First-principles data

cubic Mg7Ta [Fm-3m], uniaxial [001] strain of +1% by PBE -> ρ_calc 3.450 g/cc, average nearest-neighbor distance 3.089 Å, shortest Mg nearest-neighbour distance 3.089 Å, maximum distance from Mg to its first-shell neighbors 3.110 Å, average strain perpendicular to the loading direction -0.376 %
monoclinic PdPt4 [C2/m], +0.5% (001) biaxial strain by PBEsol -> electronic DOS in a window of about ±0.2 eV centered on the Fermi energy 1.818 states/eV per atom, energy relative to the unstrained structure 0.666 meV atom⁻¹, mean in-plane normal stress in the tension-positive convention 1.378 GPa
orthorhombic Hf3N5TiZr [Imm2], shear strain of +4.5% between the [010] and [100] directions by PBE -> computed bandgap 0.0 eV
orthorhombic KO6Ru2Sc [Amm2] by r2SCAN -> net spin moment 0.4 μ_B/atom